First-principles data

[r2SCAN] hydrated lime-II: ε_elec from r2SCAN = 2.78
[HSE06] trigonal Al2SiTe in No. 164: calculated minimum direct energy gap = 0.68 eV, calculated electronic band gap E_g with SOC included = 0.45 eV
[r²SCAN+rVV10] BiSb2Se4 in Cmcm: calculated electronic band gap = 0.00 eV
[r2SCAN] rhombohedral K2Pd2Sb in No. 166: mean E_vac for a set of vacancies = 0.80 eV